{"formula": "Cu2O(100) with 5.6 bridging OH per nm² (a model of copper's native oxide), carrying the product of O-H* + Mo(MeCp)(CO)2(NO) → O-Mo(CO)2(NO)* + MeCpH", "case": "reaction Mo(CO)2(NO)* + H2 → Mo(CO)(NO)(H2)* + CO, 1.43 nm² cell", "xc": "rev-vdW-DF2//r2SCAN+rVV10", "remark": "not checked against measurements; the reference surface relaxed to a lower form; the surface rearranged as it relaxed", "adsorbed-product state energy with respect to the isolated reactants [eV]": 1.16, "ΔEr for non-interacting reactants going to non-interacting products [eV]": 1.35, "E_des of the gaseous product [eV]": 0.19}
{"formula": "clean Ru(0001)", "case": "reaction [C3H5O]* + Ru(tmm)(CO)3 → [C3H5O]Ru(tmm)(CO)2* + CO (Ru(tmm)(CO)3 = tricarbonyl(trimethylenemethane)ruthenium) at a full inhibitor layer of acetone (bound by acetone → C3H5O* + ½ H2; 4.4 per nm²), less one molecule per cell,, slab cell with a surface area of 1.57 nm²", "xc": "rev-vdW-DF2//r2SCAN+rVV10", "remark": "not checked against measurements; a lower path may exist; the top may be a constrained point on the way into the layer", "transition-state energy relative to the separated reactants [eV]": -0.11}
{"formula": "clean Mo(110)", "case": "reaction CH3O3S* + H2 → MeSO3H + H* at a full inhibitor layer of methanesulfonic acid (bound by MeSO3H → CH3SO3* + ½ H2; 5.9 per nm²), in-plane cell area 1.54 nm², pressure of the gas 10 Pa", "xc": "transition-state theory on rev-vdW-DF2//r2SCAN+rVV10", "remark": "r2SCAN+rVV10 missed its lab check on layers' densities and losses; a higher saddle may lie on the way; an unconfirmed saddle; the loss may only thin the layer; with estimated vibrations", "log10 of the net rate per site in s⁻¹ at 150 °C, ignoring competing reactions": -8.1, "log10 of the net rate per site in s⁻¹ at 250 °C, ignoring competing reactions": -5.2, "log10 of the net rate per site in s⁻¹ at 350 °C, ignoring competing reactions": -3.5, "log10 of the net rate per site in s⁻¹ at 450 °C, ignoring competing reactions": -2.4}
{"formula": "amorphous HfO2 with 6.7×10¹⁴ OH/cm²", "case": "tetrakis(dimethylamido)hafnium adsorbed on a full inhibitor layer of benzoic acid (bound by PhCOOH + OH* → C7H5O2* + H2O; 5.0 per nm²), less one molecule per cell,, slab cell with a surface area of 1.19 nm²", "xc": "transition-state theory on rev-vdW-DF2//r2SCAN+rVV10", "remark": "not checked against measurements; one patch of a glass that a learned potential made; with estimated vibrations", "log10 of the molecular desorption rate constant in s⁻¹ at 150 °C": 12.7}
{"formula": "W native oxide, modeled as a-WO3 with 4.1 OH/nm²", "case": "H2O adsorbed on a full inhibitor layer of ethanol (bound by EtOH + OH* → C2H5O* + H2O; 3.4 per nm²), slab cell with a surface area of 1.46 nm²", "xc": "transition-state theory on r2SCAN+rVV10", "remark": "this method missed its lab check on layers' densities and losses; one patch of a glass that a learned potential made", "Arrhenius parameter Ea of molecular desorption at 250 °C [eV]": 0.51, "log10 of the attempt frequency for molecular desorption in s⁻¹ at 250 °C": 16.5, "log10 of the molecular desorption rate constant in s⁻¹ at 150 °C": 10.4, "log10 of the molecular desorption rate constant in s⁻¹ at 250 °C": 11.6, "log10 of the molecular desorption rate constant in s⁻¹ at 350 °C": 12.3, "log10 of the molecular desorption rate constant in s⁻¹ at 450 °C": 12.9}
{"formula": "clean c-TaN(100), distorted", "case": "reaction Hf(NMe2)4 → C8H23HfN4* + H* (by C-H scission, on the surface's metal atoms; Hf(NMe2)4 = tetrakis(dimethylamido)hafnium) at a full inhibitor layer of aniline (bound by aniline → C6H6N* + ½ H2; 3.9 per nm²), less one molecule per cell,, slab cell with a surface area of 1.54 nm²", "xc": "rev-vdW-DF2//r2SCAN+rVV10", "remark": "not checked against measurements; from a constrained structure, not a true saddle; its electronic state is in doubt; the ideal slab's distortion is peculiar to this cell", "transition-state energy relative to the separated reactants [eV]": 0.47, "ΔE‡ (from the adsorbed state) [eV]": 1.30, "shift of the transition-state energy by the inhibitor, inhibited less uninhibited surface, each at its best site [eV]": 3.30}
{"formula": "amorphous SiO2 with 4.1×10¹⁴ OH/cm²", "case": "reaction O-H* + Ru(EtCp)2 → O-Ru(EtCp)* + EtCpH (Ru(EtCp)2 = bis(ethylcyclopentadienyl)ruthenium) at a full inhibitor layer of (3-aminopropyl)triethoxysilane (bound by APTES + H* → SiC7H18NO2* + C2H6O; 1.4 per nm²), less one molecule per cell,, in-plane cell area 1.45 nm², pressure of the gas 10 Pa", "xc": "transition-state theory on HSE06-D3(BJ)//r2SCAN+rVV10", "remark": "not checked against measurements; one patch of a glass that a learned potential made; the slab has a lower form; with estimated vibrations", "log10 of the net rate per site in s⁻¹ at 150 °C, ignoring competing reactions": -20.3, "log10 of the net rate per site in s⁻¹ at 250 °C, ignoring competing reactions": -17.0}
{"formula": "pristine (100) surface of TiN", "case": "reaction ZrCl4 → ZrCl3* + Cl* at a full inhibitor layer of aniline (bound by aniline → C6H6N* + ½ H2; 4.5 per nm²), slab cell with a surface area of 1.78 nm²", "xc": "r2SCAN+rVV10", "remark": "other bonds change too; the inhibitors move aside, over an unknown barrier", "dTS(Zr–Cl), reacting atoms [Å]": 3.50, "dTS(Zr–Ti), reacting atoms [Å]": 3.41, "dTS(Cl–Ti), reacting atoms [Å]": 2.67}
{"formula": "clean Cu(111)", "case": "reaction [C6H6N]* + Hf(MeCp)2Me2 → Me* + [C6H6N]Hf(MeCp)2Me (Hf(MeCp)2Me2 = dimethylbis(methylcyclopentadienyl)hafnium) at a full inhibitor layer of aniline (bound by aniline → C6H6N* + ½ H2; 5.4 per nm²), less one molecule per cell,, slab cell with a surface area of 1.48 nm²", "xc": "r2SCAN+rVV10", "remark": "not checked against measurements; a higher saddle may lie on the way; a lower path may exist; a surface atom is drawn up, over an unknown barrier; an inhibitor lifts off the surface, over an unknown barrier; an unconfirmed saddle", "transition-state energy relative to the separated reactants [eV]": 2.04, "ΔE‡ (from the adsorbed state) [eV]": 2.72}
{"formula": "amorphous Al2O3 surface with 7.2 F atoms per nm²", "case": "reaction Hf(MeCp)2Me(OMe) → Hf(MeCp)2(OMe)* + Me* (Hf(MeCp)2Me(OMe) = methoxo(methyl)bis(methylcyclopentadienyl)hafnium), in-plane cell area 2.22 nm², pressure of the gas 10 Pa", "xc": "transition-state theory on optB88-vdW//r2SCAN+rVV10", "remark": "r2SCAN+rVV10 missed its lab check on sticking probabilities; a lower path may exist; a structure isn't fully relaxed; one patch of a glass that a learned potential made; the slab has a lower form; with estimated vibrations", "log10 of the rate constant from the adsorbed state in s⁻¹ at 250 °C": -3.2}
{"formula": "amorphous Si3N4 with 4.3 NH2 and 4.3 NH per nm²", "case": "reaction N-[C6H12BO2]* + HfCl4 → N-HfCl3* + [C6H12BO2]Cl at a full inhibitor layer of pinacolborane (bound by HBpin + H* → BC6H12O2* + H2; 1.7 per nm²), 1.16 nm² cell, gas at 10 Pa", "xc": "transition-state theory on r2SCAN+rVV10", "remark": "not checked against measurements; an unconfirmed saddle; its edge-sharing tetrahedra may be unusually reactive; one patch of a glass that a learned potential made; the slab has a lower form; with estimated vibrations", "log10 of the net rate per site in s⁻¹ at 150 °C, ignoring competing reactions": -7.8, "log10 of the net rate per site in s⁻¹ at 250 °C, ignoring competing reactions": -3.8, "log10 of the net rate per site in s⁻¹ at 350 °C, ignoring competing reactions": -2.1}
{"formula": "bare W(110)", "case": "reaction Ru(acac)3 → Ru(acac)2* + acac* (Ru(acac)3 = tris(acetylacetonato)ruthenium), 1.48 nm² cell", "xc": "r2SCAN+rVV10", "remark": "a structure isn't fully relaxed", "Ru-O interatomic distance at the TS geometry (shorter of two bonds broken in the reaction) [Å]": 2.61, "ruthenium–oxygen distance in the transition state for the longer of the two such bonds broken in the reaction [Å]": 4.18, "lower bound on the imaginary frequency of the transition state [cm⁻¹]": 278, "ZPE(TS) − ZPE(separated reactants) [eV]": -0.20}